Computed values

When La4CoPdN4 [Cmmm] is calculated with hybrid DFT (HSE06), the magnetic moment is 0.2 μB/atom.

When XeCl2 [I4/mmm] is calculated with r2SCAN+D4, the formation energy is -0.1 eV/atom.

We ran BLYP on LaNiO$_6$Cl [#149] (remark: not the ground state) and found that its magnetic moment is 0.0 μB/atom.

We ran DFT (PBEsol) on Fe$_6$RuGe [#123] and found that its density of states within about 0.2 eV of the Fermi level is 1.014 states/eV per atom, its spin polarisation near the Fermi level is 0.37 % and its largest spin moment on one atom is 2.378 μB.

We ran DFT (PBEsol) on CaRuFeP$_2$ [#119] (remark: without LO-TO splitting) and found that its highest zone-center phonon is 427 cm-1.

We ran hybrid DFT (HSE06) on Mg$_2$La$_2$Sb$_2$As [#139] and found that its theoretical band gap is 0.0 eV.

When Y$_3$PbC [#221] (+1.6% equibiaxial strain in (110), other strain components zero) is calculated with MS2, the density of states within about 0.2 eV of the Fermi level is 0.492 states/eV per atom.

We ran G0W0+BSE on Ba2SrZr2SnO9 [P-3m1] and found that its binding energy of the lowest direct exciton is 0.795 eV, its energy of the lowest bright exciton is 5.251 eV and its refractive index at 589 nm with excitons is 2.073.